crystal & symmetry & functional & remark & energy of mixing from Li4Cl3Br and Na4Cl3Br in the Pm-3m structure [meV/atom] \\
\hline
ordered Na$_{0.5}$Li$_{0.5}$Cl$_{0.75}$Br$_{0.25}$ & P4/mmm & BEEF-vdW & doubtful: the cell and its end members may not have kept one structure & 30.17 \\